DFT results

ZrO2 [P42/nmc], +2% biaxial strain in the (001) plane, other dimensions held by vdW-DF-cx → energy relative to the unstrained cell 15.52 meV/atom, mean in-plane stress, positive in tension 10.81 GPa
CdZnW2O8 [P2], +3% shear strain between [001] and [010] by PBE → energy relative to the unstrained cell 1.701 meV/atom, shear stress 1.484 GPa
WMoSe2Te2 [P-6m2, No. 187], (0001) biaxial strain, ε∥ = +2.4%, ε⊥ = 0 by MACE-MPA-0+D3(BJ) (machine-learned potential) → energy relative to the unstrained cell 14.36 meV/atom, mean in-plane stress, positive in tension 4.184 GPa
Sr2HfTiO6 [Amm2, No. 38], (100) biaxial strain, ε∥ = +3%, ε⊥ = 0 by PBE → energy relative to the unstrained cell 18.59 meV/atom, mean in-plane stress, positive in tension 6.620 GPa